Crystal	Space group	Theory	Theoretical electronic band gap [eV]
KSCN	Pbcm	DD-r2SCANH	6.92